Formula	Space group	System	observed	Functional	Result
Mn3Al2Si4	Cmcm	double counting: fixed, bands: pbesol, kelvin: 600	-	PBEsol+DMFT at 600 K with a fixed double counting	magnetic ions' share of the states at the poorer edge of the gap by DMFT, taken as 0 if there is no gap or a wide band sets it 0.00 %
monoclinic indium(III) selenide (In2Se3)	Cc	-	In2Se3 (orthorhombic): density 5.67 g/cm³; In2Se3 (phase not stated): cohesive energy 3.05 eV per atom (heats of formation)	r²SCAN+rVV10	density 5.33 g/cm³; cohesive energy 3.34 eV/atom
Mn3WN4	P-43m	-	-	HSE06	calculated least direct gap 2.09 eV
triclinic Cu2AsF	P1	-	-	r²SCAN+rVV10	formation energy -0.72 eV per atom